When W2Pd3Pt3 (C222) is calculated with DFT-HSE06, the DOS within ~0.2 eV of EF is 0.473 states/eV per atom, the GH is 117.6 GPa, the polycrystalline Young's modulus (Hill) is 310.7 GPa, the Poisson's ratio (Hill) is 0.321, the isotropic aggregate VP is 5.000 km/s and the transverse elastic wave velocity in the polycrystal is 2.569 km/s.
When Y₂Ni₄AlSi₃ (yttrium nickel aluminum silicide) (P4̄m2) (under biaxial strain of +1.6% in the (001) plane) is calculated with DFT-r2SCAN (remark: doubtful), the DOS within ~0.2 eV of EF is 0.491 states/eV per atom.